DFT results

| Compound | Symmetry | System | Theory | Remark | Surface energy [J/m²] |
|---|---|---|---|---|---|
| rhombohedral CdHgS2 | R3m | (11-20) surface plane, 8.3 Å film | PET-MAD-S 1.6 (machine-learned potential) | - | 0.33 |
| orthorhombic Nb3V2N5 | Amm2 | (010) surface plane, 21.4 Å film | PBE | doubtful: it includes the strain energy of another functional's geometry | 3.00 |
| orthorhombic MgCd4SSe4 | Imm2 | (100) surface plane, 8.5 Å film | PBE+D3 | doubtful: it includes the strain energy of another functional's geometry | 0.56 |
| wurtzite aluminum monophosphide | - | (10-10) surface plane, 13.4 Å film | PBE+D3(BJ) | doubtful: it includes the strain energy of another functional's geometry | 1.08 |